First-principles data

[HSE06] Al2CaO4 in P21/m, O-site C (CO) (site 3 of 4), 12.5% C-doped: lattice constant a = 5.760 Å, lattice constant b = 3.759 Å, lattice constant c = 7.127 Å, mean distance from the doped site to its 2 nearest neighbours = 2.010 Å, change in volume per atom = 4.584 %
[SevenNet-l3i5 (machine-learned potential)] Cr4Ga in I4/m (remark: without LO-TO splitting): top optical phonon = 247 cm⁻¹